When orthorhombic NaIO3 (space group Pnma, No. 62) is calculated with HSE, the theoretical energy band gap is 5.11 eV.